crystal; symmetry; method; heat of formation [eV/atom]
tetragonal ThCdAsN; #129; HSE06 hybrid DFT; -1.16
hexagonal PrPd6In6 intermetallic; #191; r²SCAN+rVV10; -0.61
ZrAu2; I4/mmm; GGA-PBEsol; -0.64
orthorhombic strontium gallium nitride (SrGaN); #63; r2SCAN meta-GGA; -0.72